Task: estimate the rVV10 result for a two-dimensional (2D) nanosheet of tetragonal PH₄Br in P4/nmm (thickness of 3 layers).
Answer: conduction band minimum below the vacuum level 3.8 eV

Q: What does AM05 give for a two-dimensional (2D) nanosheet of HfSn₄SSe₉?
A: The conduction band minimum below the vacuum level is 5.5 eV.

Q: What does HSE12 give for the (001) surface of CrSbS3 in Pnma (12.5 Å film)?
A: The conduction band minimum below the vacuum level is 4.0 eV.

Q: What does PBEsol+SOC give for the (110) orthorhombic BaAg₂SiSe₂Te₂ surface in Fmm2 (10.9 Å thick layer)?
A: The conduction band minimum below the vacuum level is 3.8 eV.

Q: What does HSEsol give for the (100) tetragonal Cs₄TeHI surface in I4mm (11.3 Å thick layer)?
A: The conduction band minimum below the vacuum level is 1.0 eV.

Q: What does DFT (PBEsol) give for the (100) tetragonal AgZn₂GaO₄ surface in I4̄2m (7.2 Å thick layer)?
A: The conduction band minimum below the vacuum level is 6.0 eV.

Task: estimate the r²SCAN+rVV10 result for the (100) orthorhombic BeZnSe₂ surface in Pmn2₁ (9.5 Å thick layer).
Answer: conduction band minimum below the vacuum level 3.3 eV

Q: What does r2SCAN meta-GGA give for the (11-20) surface of CaPdSeO6 in P312 (7.5 Å film)?
A: The conduction band minimum below the vacuum level is 6.0 eV.

Task: estimate the optB88-vdW result for the (100) orthorhombic ordered Hg₀.₆Zn₀.₄Te surface in Imm2 (6.7 Å thick layer).
Answer: conduction band minimum below the vacuum level 3.9 eV

Task: estimate the WC result for a sheet of Ga2TeS (remark: doubtful).
Answer: conduction band minimum below the vacuum level 3.8 eV

Q: What does PBEsol+SOC give for the (001) surface of GdRuO4 in P21/c (3.6 Å film) (remark: not the ground state)?
A: The conduction band minimum below the vacuum level is 4.4 eV.

Q: What does r2SCAN meta-GGA give for the (112̄0) trigonal NaCuBrI surface in P3m1 (10.8 Å thick layer)?
A: The conduction band minimum below the vacuum level is 2.3 eV.

Q: What does DFT (PBEsol) give for the (010) monoclinic MgCuInTe₃ surface in Cm (6.6 Å thick layer)?
A: The conduction band minimum below the vacuum level is 4.2 eV.

Task: estimate the HSE06 hybrid DFT result for the (110) tetragonal Ga₂SiSe surface in I4̄2d (10.0 Å thick layer).
Answer: conduction band minimum below the vacuum level 4.1 eV

Q: What does HISS give for the point defect Se_S⁰ in a sheet of ordered In₀.₇₅Ga₀.₂₅Se₀.₇₅S₀.₂₅ (32-atom simulation cell) (remark: doubtful)?
A: The conduction band minimum below the vacuum level is 4.1 eV.

Q: What does r²SCAN+rVV10 give for the (100) surface of CsAg3Se2 in C2/m (22.8 Å film)?
A: The conduction band minimum below the vacuum level is 3.6 eV.

Task: estimate the MGGAC result for the (100) tetragonal ordered In₀.₈Al₀.₂P surface in I4̄m2 (8.2 Å thick layer).
Answer: conduction band minimum below the vacuum level 4.0 eV

Q: What does GAM give for the (100) tetragonal CuIn₂AsSe₂ surface in I4̄m2 (4.2 Å thick layer)?
A: The conduction band minimum below the vacuum level is 4.1 eV.

Task: estimate the HSE06+D3(BJ) result for a sheet of AcSbOSe2 in P4/nmm (1 layer).
Answer: conduction band minimum below the vacuum level 4.9 eV

Task: estimate the mTASK result for the (101̄0) trigonal In₂AlPAs₂ surface in P3̄m1 (6.7 Å thick layer).
Answer: conduction band minimum below the vacuum level 4.0 eV

Task: estimate the WC result for the (112̄0) trigonal MgGeSb₂ surface in P3m1 (8.9 Å thick layer).
Answer: conduction band minimum below the vacuum level 4.7 eV

Q: What does r2SCAN meta-GGA give for the (100) monoclinic Ca₂ZnNAs surface in P2₁/m (19.0 Å thick layer)?
A: The conduction band minimum below the vacuum level is 1.5 eV.

Task: estimate the HSE06@PBE result for a sheet of WMo2Se6 in Cm (1 layer).
Answer: conduction band minimum below the vacuum level 3.4 eV

Q: What does DFT (PBEsol) give for the (100) monoclinic ordered GaP₀.₄As₀.₄Sb₀.₂ surface in C2 (17.9 Å thick layer)?
A: The conduction band minimum below the vacuum level is 3.8 eV.

Q: What does DFT-LDA give for the (0001) surface of CdO in P63/mmc (9.5 Å film)?
A: The conduction band minimum below the vacuum level is 5.3 eV.

Task: estimate the HISS result for the (100) tetragonal NaAlSe₂ surface in I4/mcm (3.8 Å thick layer).
Answer: conduction band minimum below the vacuum level 2.8 eV

Task: estimate the DFT-LDA result for a two-dimensional (2D) nanosheet of monoclinic ordered Sn₀.₅Ge₀.₅Se₂ in C2/c (thickness of 2 layers).
Answer: conduction band minimum below the vacuum level 5.8 eV

Q: What does SG4 give for the (112̄0) rhombohedral YAuO₂ surface in R3̄m (12.4 Å thick layer)?
A: The conduction band minimum below the vacuum level is 1.8 eV.

Q: What does HSE06 hybrid DFT give for the (010) surface of V2Ti2O7 in C2/m (4.3 Å film)?
A: The conduction band minimum below the vacuum level is 3.1 eV.

Q: What does r2SCAN meta-GGA give for Se substituting for P in a sheet of LiAlP2S6 (1 in 8) (remark: doubtful)?
A: The conduction band minimum below the vacuum level is 4.9 eV.

Q: What does r2SCAN meta-GGA give for the (100) tetragonal Zn₂GaPN₄ surface in I4̄ (6.7 Å thick layer) (remark: doubtful: the cell's symmetry or starting geometry may have kept it from a lower structure)?
A: The conduction band minimum below the vacuum level is 5.7 eV.

Task: estimate the GAM result for a film with its surfaces parallel to the (110) planes of ordered Mg₀.₅Zn₀.₅Te (≈11-Å-thick layer).
Answer: conduction band minimum below the vacuum level 3.4 eV